First-principles data

[rev-vdW-DF2] Pd2BiTe3 in P-3m1, substitutional molybdenum on the bismuth site (MoBi), 1 out of 6: density of states within about 0.4 eV of the Fermi level = 0.556 states/eV per atom
[HSE06 hybrid DFT] Cs5AuAs2 in R-3m, Cd substituting for Au, 1 in 4: calculated widest gap near the Fermi level = 1.078 eV, calculated gap between filled and empty levels = 0.000 eV
[HSE06 hybrid DFT] Sc3Zn2Ga in P4/mmm, (110) surface, film thickness 7.0 Å: work function = 4.03 eV
[SOGGA] SrPb2Te3 in P-3m1: elastic Debye temperature = 185.4 K